{"formula": "EuYIn", "sg": "P63/mmc", "xc": "r²SCAN", "largest atomic magnetic moment [μ_B]": 6.99, "net magnetization [T]": 0.93, "magnitude of the spin polarization at the Fermi level [%]": 35, "E(lowest non-FM order) − E(FM) [meV per magnetic atom]": 14}
{"formula": "orthorhombic NbWS₄ (niobium tungsten sulfide)", "sg": "Pmmn, orthorhombic", "xc": "r²SCAN+rVV10", "magnetization M [μB per atom]": 0.00}
{"formula": "orthorhombic Y₂ZrO₅ (yttrium zirconium oxide)", "sg": "Pnma, orthorhombic", "xc": "HSEsol", "calculated E_gap [eV]": 4.65}
{"formula": "orthorhombic Ti₃Rh₅ intermetallic", "sg": "Pbam, orthorhombic", "case": "(201) slab", "xc": "r²SCAN", "remark": "on (201), next to Rh and Ti", "final-state energy for H₂O dissociation onto adjacent sites (r2SCAN) [eV]": -2.23}
{"formula": "tetragonal In₂GeS", "sg": "I-42d, tetragonal", "xc": "r²SCAN", "crystal density [g cm⁻³]": 4.99, "E_hull (compound itself excluded from the hull) [meV/atom]": 16, "cohesion energy [eV per atom]": 3.25}
{"formula": "tetragonal NbPd₄Pt₄ intermetallic", "sg": "I4/mmm, tetragonal", "case": "O interstitial", "xc": "r²SCAN", "binding energy (BE) of one additional O atom [eV]": -0.76, "relaxation volume of one O interstitial [Å3]": 12.9, "net spin moment change of the simulation cell after inserting one oxygen atom [μ_B]": 0.00}
{"formula": "hcp cobalt metal", "sg": "P6₃/mmc, hexagonal", "xc": "r²SCAN", "largest atomic magnetic moment [μ_B]": 1.89, "net magnetization [T]": 1.92, "magnitude of the spin polarization at the Fermi level [%]": 68, "E(lowest non-FM order) − E(FM) [meV per magnetic atom]": 141, "measured": "ordered moment 1.72 μB (for Co, 0 K, neutron diffraction), saturation magnetisation 1.79 T (298 K)"}
{"formula": "orthorhombic NaTbZnSe₃ (sodium terbium zinc selenide)", "sg": "Cmcm, orthorhombic", "xc": "r²SCAN+rVV10", "remark": "4f moments left out", "magnetization M [μB per atom]": 0.00}
{"formula": "orthorhombic CdZn₄Se₄S", "sg": "Imm2, orthorhombic", "xc": "HSE06", "calculated E_gap [eV]": 2.24}
{"formula": "orthorhombic Tb₃Au₃Ga₈ intermetallic", "sg": "Immm, orthorhombic", "case": "(112) slab", "xc": "r²SCAN", "surface energy σ [J m-2]": 1.03}
{"formula": "tetragonal Ba₃In₂O₆ (barium indium oxide)", "sg": "I4/mmm, tetragonal", "case": "(001) slab", "xc": "r²SCAN+rVV10", "CBM depth below vacuum (semi-local functional) [eV]": 3.13, "ionisation energy I at the semilocal level [eV]": 4.46}
{"formula": "hexagonal Zr₂RuAl₃ intermetallic", "sg": "P6₃/mmc, hexagonal", "case": "no spin", "xc": "r²SCAN", "crystal density [g cm⁻³]": 5.90, "cohesion energy [eV per atom]": 5.43, "density of states at the Fermi energy [per eV per atom]": 0.833}
{"formula": "orthorhombic LiBiSiO₄", "sg": "Pna2₁, orthorhombic", "xc": "r²SCAN", "ε∞ (r2SCAN)": 3.79}
{"formula": "monoclinic SrMg₃Ga₂ intermetallic", "sg": "C2/m, monoclinic", "xc": "r²SCAN", "remark": "−2.30 eV and −2.84 eV on other faces", "meta-GGA (r2SCAN) adsorption energy for *Cl [eV]": -2.57}
{"formula": "orthorhombic Pr₃CuSi₂ (praseodymium copper silicide)", "sg": "Pnma, orthorhombic", "case": "(101) slab", "xc": "RPBE", "remark": "on (101), next to Cu and Pr", "DFT-RPBE energy of side-by-side N₂ dissociation products [eV]": -2.81}
{"formula": "D019 Ni₃Sn(10-10) surface", "case": "no spin", "xc": "r²SCAN", "surface energy σ [J m-2]": 1.47}